When AgNTi3 (Cmcm, #63) is calculated with DFT-r2SCAN, the mean Bader charge (Ti) is 1.23 e, the mean Bader charge (Ag) is -1.68 e and the mean Bader charge (N) is -2.00 e.